| Crystal | System | Method | Remark | Average defect-induced shift in the spectral centroid of the O K edge, same atom with and without the defect, for the 3 absorbing sites bonded to 3 Zn [eV] | Average defect-induced shift in the spectral centroid of the O K edge, same atom with and without the defect, for the 7 absorbing sites bonded to 4 Zn [eV] |
|---|---|---|---|---|---|
| amorphous Ga-Zn-O with Ga:Zn = 1:5 | O atom (of those within 4 Å) whose 1s level changes most at an O vacancy (charge +2) | r2SCAN with a full core hole | such values missed their lab check; a learned potential made the glass; some sites include a lasting rearrangement of the glass | 0.04 | 0.01 |